CdH4O2BrCl (Cm), in the MgH4O2BrCl lattice / PBEsol / computed direct gap E_g,dir 3.306 eV
GaBP2 (R3m), (10-10) plane strained biaxially by +1% / HLE17 / computed direct gap E_g,dir 1.556 eV
MgZnTe2 (Pmn2_1) / PBEsol / computed direct gap E_g,dir 1.666 eV
InAl3Te4 (P6_3mc) / r²SCAN+D3(BJ) / computed direct gap E_g,dir 1.772 eV